DFT results

rhombohedral SnInAg (No. 166), in the AgAuSn lattice by r²SCAN => D(E) averaged from about 0.2 eV below to about 0.2 eV above EF 0.384 states/eV per atom, ħω_p (directional average) 7.102 eV, basal-plane Drude plasma energy ħω_p 6.753 eV, ωp ∥ c 7.754 eV, directionally averaged resistivity–mean free path product 11.03 10⁻¹⁶ Ω m², ρλ perpendicular to the c-axis 11.66 10⁻¹⁶ Ω m²
tetragonal Al2MgSe4 (No. 111) by revPBE0 => calculated smallest direct gap 3.968 eV